{"formula": "rhombohedral InGe₃Te", "sg": "R-3m, #166", "xc": "r²SCAN+rVV10", "magnetic moment [Bohr magnetons per atom]": 0.00}
{"formula": "tetragonal Y₂BiO₂", "sg": "I4/mmm, #139", "xc": "r²SCAN+rVV10", "calculated bandgap energy [eV]": 0.00, "measured": "band gap 0 eV (a metal, no gap)"}
{"formula": "cubic CePtSn", "sg": "F-43m, #216", "xc": "r²SCAN", "E_hull (compound itself excluded from the hull) [meV atom⁻¹]": 69}
{"formula": "cubic ordered Hf₁.₅Ti₀.₅Ni", "sg": "Fd-3m, #227", "xc": "r²SCAN, at 300 K with vibrations", "V(300 K) from r2SCAN with phonon contributions [Å3/atom]": 17.15}
{"formula": "orthorhombic CaVO₃", "case": "double counting: following, bands: r2scan, kelvin: 600, wavelength: 5000", "xc": "r²SCAN+DMFT at 600 K with no U on the anions", "paramagnetic gap from the DMFT optics calculation [eV]": 0.0, "DMFT-calculated reflectivity R at λ = 5000 nm [%]": 94, "DMFT absorption coefficient at 5000 nm [per μm]": 32.5, "conductivity spectral weight from 0 to 0.5 eV in DMFT, normalised to its band-theory value [%]": 73, "α_sol (flat surface, DMFT) [%]": 66, "DMFT luminous transmittance of a 10 nm thick metallic film [%]": 92}
{"formula": "tetragonal ordered Na₀.₅Li₀.₅CuH₂", "sg": "I-42m, #121", "xc": "HSE06", "calculated minimum direct band gap [eV]": 2.34, "mass density [g/cm³]": 3.37, "E_hull (compound itself excluded from the hull) [meV atom⁻¹]": 87}
{"formula": "orthorhombic WMo₂O₆", "sg": "Pbcn, #60", "xc": "r²SCAN+U", "calculated Kane energy at the minimum direct band gap [eV]": 0.06, "calculated blueshift of the optical absorption onset from the electronic band gap [eV]": 0.14, "double refraction for 589 nm light": 0.115, "RI at 589 nm": 3.31}
{"formula": "monoclinic Ag₃Cu₈AuO₆", "sg": "C2/m, #12", "case": "(10-1)-oriented surface", "xc": "r²SCAN+U", "remark": "may be polar", "E_surf [J/m^2]": 0.65}
{"formula": "tetragonal Dy₂MgGe₂", "sg": "P4/mbm, #127", "xc": "phonons alone in PBEsol, at 300 K", "300 K mean free path of conduction electrons [nm]": 8.2}
{"formula": "triclinic GeWO₅", "sg": "P-1, #2", "xc": "r²SCANh", "calculated bandgap energy [eV]": 4.08}
{"formula": "rhombohedral CaMgP₂Se₆", "sg": "R3, #146", "xc": "rev-vdW-DF2", "mass density [g/cm³]": 3.94, "E_hull (compound itself excluded from the hull) [meV atom⁻¹]": 26}
{"formula": "rhombohedral TlScZr₂Se₆", "sg": "R-3, #148", "xc": "r²SCAN+rVV10", "mass density [g/cm³]": 4.96, "E_hull (compound itself excluded from the hull) [meV atom⁻¹]": 26, "E_coh per atom [eV/atom]": 4.97}
{"formula": "Cd3PI2", "sg": "P-3m1", "xc": "r²SCAN+rVV10", "enthalpy of formation [eV/atom]": -0.34}
{"formula": "In2Al3Sb5", "sg": "I-4m2", "xc": "r²SCAN+rVV10", "magnetic moment [Bohr magnetons per atom]": 0.00}
{"formula": "orthorhombic neodymium diantimonide", "sg": "Cmce, #64", "xc": "r²SCAN+rVV10", "mass density [g/cm³]": 7.34, "E_hull (compound itself excluded from the hull) [meV atom⁻¹]": 2, "N(E_F) [per eV per atom]": 0.25}
{"formula": "Cd3In2Se6", "sg": "P-3m1", "xc": "HSE06", "calculated bandgap energy [eV]": 0.00}
{"formula": "tetragonal ordered Ga₀.₂₅Al₀.₇₅N", "sg": "I-42m, #121", "case": "temperature: 300", "xc": "Boltzmann equation in PET-MAD, on a structure that the potential relaxed and DFT didn't", "κ_C/(κ_P + κ_C) at 300 K (phonon BTE, ML potential) [%]": 0.25, "proportion of heat-carrying phonon scattering due to 4-phonon interactions at 300 K (Peierls-Boltzmann equation, machine-learning force field) [%]": 1.5, "phonon MFP at 50% of cumulative κ_L at 300 K from the Boltzmann transport equation with an MLIP [nm]": 244.3, "a-axis lattice thermal conductivity at 300 K (BTE, machine-learned potential) [W/mK]": 103.26, "b-axis lattice thermal conductivity at 300 K (machine-learned interatomic potential, phonon BTE) [W/mK]": 103.26, "c-axis lattice thermal conductivity at 300 K from the Boltzmann transport equation with a machine-learned potential [W/mK]": 94.04}
{"formula": "monoclinic ordered Sr₂AgHg₀.₅Cd₁.₅V₃O₁₂", "sg": "C2/c, #15", "case": "temperature: 300, doping: 20", "xc": "r²SCAN with spin-orbit coupling", "n-type conductivity mass at 300 K and a doping level of 10²⁰ cm⁻³ [m_e]": 5.80, "maximum n-type power factor at 300 K (τ = 10 fs) [μW/(cm K²)]": 3.7, "(S²σ)_max for electron doping along the highest-PF axis (CRTA, τ = 10 fs, T = 300 K) [μW/(cm K²)]": 8.7, "hole m*_cond at p = 10²⁰ cm⁻³ and 300 K [m_e]": 39.55, "p-type PF_max (300 K, τ = 10 fs) [μW/(cm K²)]": 1.2, "maximum p-type power factor along the best axis at 300 K (τ = 10 fs) [μW/(cm K²)]": 1.3}
{"formula": "tetragonal Fe₈GeTe₇", "sg": "P4mm, #99", "xc": "r²SCAN", "largest atomic magnetic moment [μB]": 3.06, "μ_0M_s [T]": 0.00, "absolute spin polarisation at the Fermi level [%]": 0.00, "ferromagnetic stabilization energy relative to the lowest competing magnetic order [meV per magnetic atom]": -135}
{"formula": "tetragonal BeB₂CN₄", "sg": "I-4, #82", "xc": "r²SCAN", "mass density [g/cm³]": 3.43, "E_hull (compound itself excluded from the hull) [meV atom⁻¹]": 140, "E_coh per atom [eV/atom]": 6.22}
{"formula": "rhombohedral Zr₃S₄", "sg": "R3m, #160", "case": "NSP calculation", "xc": "r²SCAN", "average volume per atom [Å3/atom]": 20.3}
{"formula": "rhombohedral Lu₂CN", "sg": "R-3m, #166", "xc": "r²SCAN", "remark": "the magnetic order is undecided", "magnetic moment [Bohr magnetons per atom]": 0.12}
{"formula": "Na4AgAu", "sg": "P4/mcc", "xc": "r²SCAN+rVV10, for the best-conducting or the mean polarisation", "lowest plasmon energy for the most conductive or the average polarisation [eV]": 7.24}
{"formula": "cubic aluminium antimonide", "sg": "F-43m, #216", "case": "temperature: 300, mass of: Sb, mass: 209.0", "xc": "Boltzmann equation in r²SCAN+rVV10, with Sb's mass set to 209", "r2SCAN Boltzmann-transport lattice thermal conductivity κ_lat at 300 K, averaged over x, y and z, with the mass of one element artificially changed [W/mK]": 45.58, "maximum directional κ_L at 300 K from the r2SCAN phonon Boltzmann transport equation with one element's mass modified [W/mK]": 45.58, "minimum over directions of the lattice thermal conductivity κ_l at 300 K from r2SCAN Boltzmann transport with mass substitution on one element [W/mK]": 45.58, "κ_lat anisotropy ratio (max/min) at 300 K from the r2SCAN phonon BTE with mass substitution on a single element": 1.00, "isotopically pure average lattice thermal conductivity at 300 K (r2SCAN, BTE, one element's mass changed) [W/mK]": 48.68, "mean fractional linewidth ⟨Γ/ω⟩ at T = 300 K from the phonon BTE (r2SCAN, one element assigned a different mass) [%]": 0.20}